Computed values

Task: estimate the r²SCAN+rVV10 result for CH6CdCl3N3 [Pnma].
Answer: ⟨q_Bader⟩(Cd) 1.20 e, ⟨q_Bader⟩(C) 1.87 e, ⟨q_Bader⟩(N) -1.31 e, ⟨q_Bader⟩(H) 0.48 e and ⟨q_Bader⟩(Cl) -0.67 e

Task: estimate the DFT-r2SCAN result for NbTi5C4 [C2/m].
Answer: ⟨q_Bader⟩(Ti) 1.28 e, ⟨q_Bader⟩(Nb) 1.79 e and ⟨q_Bader⟩(C) -2.05 e

Q: What does r²SCAN+U give for MnAsO4 [Cmmm]?
A: The ⟨q_Bader⟩(Mn) is 1.89 e, the ⟨q_Bader⟩(As) is 2.88 e and the ⟨q_Bader⟩(O) is -1.19 e.

Task: estimate the DFT-r2SCAN result for KCa2NpO6 [R3].
Answer: ⟨q_Bader⟩(K) 0.85 e, ⟨q_Bader⟩(Ca) 1.61 e, ⟨q_Bader⟩(Np) 2.88 e and ⟨q_Bader⟩(O) -1.16 e

Q: What does DFT-r2SCAN give for ZnMgSrF6 [P-31c]?
A: The ⟨q_Bader⟩(Sr) is 1.76 e, the ⟨q_Bader⟩(Mg) is 1.79 e, the ⟨q_Bader⟩(Zn) is 1.51 e and the ⟨q_Bader⟩(F) is -0.84 e.

Task: estimate the r²SCAN+rVV10 result for VSc2Tl3Se6 [C2/m].
Answer: ⟨q_Bader⟩(Tl) 0.57 e, ⟨q_Bader⟩(Sc) 1.79 e, ⟨q_Bader⟩(V) 1.42 e and ⟨q_Bader⟩(Se) -1.12 e

Task: estimate the DFT-r2SCAN result for ZnFe4Zr [F-43m].
Answer: ⟨q_Bader⟩(Zr) 1.45 e, ⟨q_Bader⟩(Fe) -0.35 e and ⟨q_Bader⟩(Zn) -0.06 e

Q: What does r²SCAN+rVV10 give for AgTmP2Se6 [P-31c]?
A: The ⟨q_Bader⟩(Ag) is 0.36 e, the ⟨q_Bader⟩(Tm) is 1.88 e, the ⟨q_Bader⟩(P) is 0.43 e and the ⟨q_Bader⟩(Se) is -0.52 e.